First-principles data

With DFT (r2SCAN), we obtain for HgCd2S3 (space group Cc) an electron-phonon coupling λ with 0.1 holes per atom in r2SCAN of 0.19, a logarithmic mean energy of the phonons that couple with 0.1 holes per atom in r2SCAN of 7.6 meV, a superconducting temperature by anisotropic theory with 0.1 holes per atom in r2SCAN of 0.0 K and a superconducting temperature with 0.1 holes per atom in r2SCAN of 0.0 K.

With DFT (r2SCAN), we obtain for AgCuHgGeTe4 (space group I-4) an electron-phonon coupling λ with 0.1 holes per atom in r2SCAN of 0.32, a logarithmic mean energy of the phonons that couple with 0.1 holes per atom in r2SCAN of 7.0 meV, a superconducting temperature by anisotropic theory with 0.1 holes per atom in r2SCAN of 0.0 K and a superconducting temperature with 0.1 holes per atom in r2SCAN of 0.0 K.

With DFT (r2SCAN), we obtain for ordered Ga0.5Al0.5N (space group Pmc21) an electron-phonon coupling λ with 0.1 holes per atom in r2SCAN of 0.27, a logarithmic mean energy of the phonons that couple with 0.1 holes per atom in r2SCAN of 35.4 meV, a superconducting temperature by anisotropic theory with 0.1 holes per atom in r2SCAN of 0.0 K and a superconducting temperature with 0.1 holes per atom in r2SCAN of 0.0 K.

With DFT (r2SCAN), we obtain for In3AsP2 (space group Cc) an electron-phonon coupling λ with 0.1 holes per atom in r2SCAN of 0.27, a logarithmic mean energy of the phonons that couple with 0.1 holes per atom in r2SCAN of 13.1 meV, a superconducting temperature by anisotropic theory with 0.1 holes per atom in r2SCAN of 0.0 K and a superconducting temperature with 0.1 holes per atom in r2SCAN of 0.0 K.

Calculations on Cu2ZnGeSe2S2 (space group Pmn21) with DFT (r2SCAN) yield an electron-phonon coupling λ with 0.1 holes per atom in r2SCAN of 0.23, a logarithmic mean energy of the phonons that couple with 0.1 holes per atom in r2SCAN of 12.9 meV, a superconducting temperature by anisotropic theory with 0.1 holes per atom in r2SCAN of 0.0 K and a superconducting temperature with 0.1 holes per atom in r2SCAN of 0.0 K.

With DFT (r2SCAN), we obtain for CuPtSbS3 (space group P212121) an electron-phonon coupling λ with 0.1 holes per atom in r2SCAN of 0.49, a logarithmic mean energy of the phonons that couple with 0.1 holes per atom in r2SCAN of 12.0 meV, a superconducting temperature by anisotropic theory with 0.1 holes per atom in r2SCAN of 1.4 K and a superconducting temperature with 0.1 holes per atom in r2SCAN of 1.2 K.

With DFT (r2SCAN), we obtain for chalcopyrite ZnGeAs2 (space group I-42d) an electron-phonon coupling λ with 0.1 holes per atom in r2SCAN of 0.35, a logarithmic mean energy of the phonons that couple with 0.1 holes per atom in r2SCAN of 14.7 meV, a superconducting temperature by anisotropic theory with 0.1 holes per atom in r2SCAN of 0.3 K and a superconducting temperature with 0.1 holes per atom in r2SCAN of 0.3 K.

With DFT (r2SCAN), we obtain for ordered Ga0.25Al0.75N (space group Cm) an electron-phonon coupling λ with 0.1 holes per atom in r2SCAN of 0.33, a logarithmic mean energy of the phonons that couple with 0.1 holes per atom in r2SCAN of 35.8 meV, a superconducting temperature by anisotropic theory with 0.1 holes per atom in r2SCAN of 0.3 K and a superconducting temperature with 0.1 holes per atom in r2SCAN of 0.3 K.

Calculations on Cd4BeSe5 (space group I-4) with DFT (r2SCAN) yield an electron-phonon coupling λ with 0.1 holes per atom in r2SCAN of 0.32, a logarithmic mean energy of the phonons that couple with 0.1 holes per atom in r2SCAN of 9.9 meV, a superconducting temperature by anisotropic theory with 0.1 holes per atom in r2SCAN of 0.0 K and a superconducting temperature with 0.1 holes per atom in r2SCAN of 0.0 K.

Calculations on Hg2BeTe3 (space group Cmc21) with DFT (r2SCAN) yield an electron-phonon coupling λ with 0.1 holes per atom in r2SCAN of 0.37, a logarithmic mean energy of the phonons that couple with 0.1 holes per atom in r2SCAN of 8.5 meV, a superconducting temperature by anisotropic theory with 0.1 holes per atom in r2SCAN of 0.2 K and a superconducting temperature with 0.1 holes per atom in r2SCAN of 0.2 K.

With DFT (r2SCAN), we obtain for NaCd2InTe4 (space group I-42m) an electron-phonon coupling λ with 0.1 holes per atom in r2SCAN of 0.58 and a logarithmic mean energy of the phonons that couple with 0.1 holes per atom in r2SCAN of 3.9 meV.

Calculations on Cd2ZnS3 (space group Imm2) with DFT (r2SCAN) yield an electron-phonon coupling λ with 0.1 holes per atom in r2SCAN of 0.18, a logarithmic mean energy of the phonons that couple with 0.1 holes per atom in r2SCAN of 9.3 meV, a superconducting temperature by anisotropic theory with 0.1 holes per atom in r2SCAN of 0.0 K and a superconducting temperature with 0.1 holes per atom in r2SCAN of 0.0 K.

With DFT (r2SCAN), we obtain for MgHg3Se4 (space group P-43m) an electron-phonon coupling λ with 0.1 holes per atom in r2SCAN of 0.33, a logarithmic mean energy of the phonons that couple with 0.1 holes per atom in r2SCAN of 5.2 meV, a superconducting temperature by anisotropic theory with 0.1 holes per atom in r2SCAN of 0.0 K and a superconducting temperature with 0.1 holes per atom in r2SCAN of 0.0 K.

With DFT (r2SCAN), we obtain for CdInSbTe (space group R3m) an electron-phonon coupling λ with 0.1 holes per atom in r2SCAN of 0.34, a logarithmic mean energy of the phonons that couple with 0.1 holes per atom in r2SCAN of 7.2 meV, a superconducting temperature by anisotropic theory with 0.1 holes per atom in r2SCAN of 0.1 K and a superconducting temperature with 0.1 holes per atom in r2SCAN of 0.0 K.

With DFT (r2SCAN), we obtain for Li3HoP2 (space group P-3m1) an electron-phonon coupling λ with 0.1 holes per atom in r2SCAN of 0.23, a logarithmic mean energy of the phonons that couple with 0.1 holes per atom in r2SCAN of 25.7 meV, a superconducting temperature by anisotropic theory with 0.1 holes per atom in r2SCAN of 0.0 K and a superconducting temperature with 0.1 holes per atom in r2SCAN of 0.0 K.

With DFT (r2SCAN), we obtain for CdZn4Te4S (space group Imm2) an electron-phonon coupling λ with 0.1 holes per atom in r2SCAN of 0.30, a logarithmic mean energy of the phonons that couple with 0.1 holes per atom in r2SCAN of 9.2 meV, a superconducting temperature by anisotropic theory with 0.1 holes per atom in r2SCAN of 0.0 K and a superconducting temperature with 0.1 holes per atom in r2SCAN of 0.0 K.

Calculations on ordered Mg0.25Zn0.75Se (space group I-42m) with DFT (r2SCAN) yield an electron-phonon coupling λ with 0.1 holes per atom in r2SCAN of 0.29, a logarithmic mean energy of the phonons that couple with 0.1 holes per atom in r2SCAN of 10.8 meV, a superconducting temperature by anisotropic theory with 0.1 holes per atom in r2SCAN of 0.0 K and a superconducting temperature with 0.1 holes per atom in r2SCAN of 0.0 K.

Calculations on Ba2Zn2Sb2O (space group P63/mmc) with DFT (r2SCAN) yield an electron-phonon coupling λ with 0.1 holes per atom in r2SCAN of 0.25, a logarithmic mean energy of the phonons that couple with 0.1 holes per atom in r2SCAN of 12.0 meV, a superconducting temperature by anisotropic theory with 0.1 holes per atom in r2SCAN of 0.0 K and a superconducting temperature with 0.1 holes per atom in r2SCAN of 0.0 K.

Calculations on ordered InAs0.75P0.25 (space group Pmm2) with DFT (r2SCAN) yield an electron-phonon coupling λ with 0.1 holes per atom in r2SCAN of 0.26, a logarithmic mean energy of the phonons that couple with 0.1 holes per atom in r2SCAN of 11.6 meV, a superconducting temperature by anisotropic theory with 0.1 holes per atom in r2SCAN of 0.0 K and a superconducting temperature with 0.1 holes per atom in r2SCAN of 0.0 K.

With DFT (r2SCAN), we obtain for CuBe2GaTe4 (space group I-42m) an electron-phonon coupling λ with 0.1 holes per atom in r2SCAN of 0.31, a logarithmic mean energy of the phonons that couple with 0.1 holes per atom in r2SCAN of 12.8 meV, a superconducting temperature by anisotropic theory with 0.1 holes per atom in r2SCAN of 0.0 K and a superconducting temperature with 0.1 holes per atom in r2SCAN of 0.0 K.

With DFT (r2SCAN), we obtain for MgCd2S3 (space group Cmc21) an electron-phonon coupling λ with 0.1 holes per atom in r2SCAN of 0.28, a logarithmic mean energy of the phonons that couple with 0.1 holes per atom in r2SCAN of 9.1 meV, a superconducting temperature by anisotropic theory with 0.1 holes per atom in r2SCAN of 0.0 K and a superconducting temperature with 0.1 holes per atom in r2SCAN of 0.0 K.

Calculations on Cd4BeTe5 (space group I-4) with DFT (r2SCAN) yield an electron-phonon coupling λ with 0.1 holes per atom in r2SCAN of 0.33, a logarithmic mean energy of the phonons that couple with 0.1 holes per atom in r2SCAN of 8.1 meV, a superconducting temperature by anisotropic theory with 0.1 holes per atom in r2SCAN of 0.0 K and a superconducting temperature with 0.1 holes per atom in r2SCAN of 0.0 K.

With DFT (r2SCAN), we obtain for Cu2CdGeTe2S2 (space group C2) an electron-phonon coupling λ with 0.1 holes per atom in r2SCAN of 0.29, a logarithmic mean energy of the phonons that couple with 0.1 holes per atom in r2SCAN of 11.3 meV, a superconducting temperature by anisotropic theory with 0.1 holes per atom in r2SCAN of 0.0 K and a superconducting temperature with 0.1 holes per atom in r2SCAN of 0.0 K.

With DFT (r2SCAN), we obtain for MgHgCd2Se4 (space group I-42m) an electron-phonon coupling λ with 0.1 holes per atom in r2SCAN of 0.29, a logarithmic mean energy of the phonons that couple with 0.1 holes per atom in r2SCAN of 6.6 meV, a superconducting temperature by anisotropic theory with 0.1 holes per atom in r2SCAN of 0.0 K and a superconducting temperature with 0.1 holes per atom in r2SCAN of 0.0 K.

With DFT (r2SCAN), we obtain for AgCdInS3 (space group Cm) an electron-phonon coupling λ with 0.1 holes per atom in r2SCAN of 0.18, a logarithmic mean energy of the phonons that couple with 0.1 holes per atom in r2SCAN of 8.2 meV, a superconducting temperature by anisotropic theory with 0.1 holes per atom in r2SCAN of 0.0 K and a superconducting temperature with 0.1 holes per atom in r2SCAN of 0.0 K.

With DFT (r2SCAN), we obtain for YInTe2 (space group R-3m) (remark: the doped crystal may be unstable) an electron-phonon coupling λ with 0.1 holes per atom in r2SCAN of 0.56, a logarithmic mean energy of the phonons that couple with 0.1 holes per atom in r2SCAN of 6.8 meV, a superconducting temperature by anisotropic theory with 0.1 holes per atom in r2SCAN of 1.4 K and a superconducting temperature with 0.1 holes per atom in r2SCAN of 1.3 K.

With DFT (r2SCAN), we obtain for SbAsTe3 (space group C2/m) an electron-phonon coupling λ with 0.1 holes per atom in r2SCAN of 0.54, a logarithmic mean energy of the phonons that couple with 0.1 holes per atom in r2SCAN of 6.1 meV, a superconducting temperature by anisotropic theory with 0.1 holes per atom in r2SCAN of 1.0 K and a superconducting temperature with 0.1 holes per atom in r2SCAN of 1.0 K.

Calculations on CdSiAsP (space group I212121) with DFT (r2SCAN) yield an electron-phonon coupling λ with 0.1 holes per atom in r2SCAN of 0.54, a logarithmic mean energy of the phonons that couple with 0.1 holes per atom in r2SCAN of 14.8 meV, a superconducting temperature by anisotropic theory with 0.1 holes per atom in r2SCAN of 2.7 K and a superconducting temperature with 0.1 holes per atom in r2SCAN of 2.3 K.

With DFT (r2SCAN), we obtain for CuGePS (space group R3m) an electron-phonon coupling λ with 0.1 holes per atom in r2SCAN of 0.15, a logarithmic mean energy of the phonons that couple with 0.1 holes per atom in r2SCAN of 16.2 meV, a superconducting temperature by anisotropic theory with 0.1 holes per atom in r2SCAN of 0.0 K and a superconducting temperature with 0.1 holes per atom in r2SCAN of 0.0 K.

Calculations on Ag2HgSiSe4 (space group I-42m) with DFT (r2SCAN) yield an electron-phonon coupling λ with 0.1 holes per atom in r2SCAN of 0.79, a logarithmic mean energy of the phonons that couple with 0.1 holes per atom in r2SCAN of 5.5 meV, a superconducting temperature by anisotropic theory with 0.1 holes per atom in r2SCAN of 2.8 K and a superconducting temperature with 0.1 holes per atom in r2SCAN of 2.5 K.

With DFT (r2SCAN), we obtain for Ge3As2P (space group C2/m) an electron-phonon coupling λ with 0.1 holes per atom in r2SCAN of 0.36, a logarithmic mean energy of the phonons that couple with 0.1 holes per atom in r2SCAN of 12.5 meV, a superconducting temperature by anisotropic theory with 0.1 holes per atom in r2SCAN of 0.3 K and a superconducting temperature with 0.1 holes per atom in r2SCAN of 0.3 K.

Calculations on Tl2SrSe2 (space group R-3m) with DFT (r2SCAN) yield an electron-phonon coupling λ with 0.1 holes per atom in r2SCAN of 0.43, a logarithmic mean energy of the phonons that couple with 0.1 holes per atom in r2SCAN of 6.9 meV, a superconducting temperature by anisotropic theory with 0.1 holes per atom in r2SCAN of 0.5 K and a superconducting temperature with 0.1 holes per atom in r2SCAN of 0.4 K.